{"compound": "CsGaS2-mC16", "space_group": "C2/c", "method": "r²SCAN", "r2SCAN-BTE phonon thermal conductivity at 300 K, maximised over all directions [W/(m·K)]": 3.55, "lattice thermal conductivity enhancement on isotopic purification at 300 K (r2SCAN) [%]": 3.95}